Computed values

- Si-I, Zr$_\text{i}$ defect, charge 0, spin 1, about C3v symmetry, nucleus: Si with 4 Si at 2.31 to 2.47 Å and 1 Zr at 2.53 Å, 2.53 Å from the atom with the most spin, mean of 3 alike: DD-PBE0 on HSE06 geometries (remark: the ground state is unsure; not fully relaxed) atomic spin population (Voronoi partitioning) 0.052 electrons